DFT results

## barium digermanide (space group P-3m1, No. 164)
DFT-PBEsol results
bulk resistivity at room temperature: 44.4 micro-ohm cm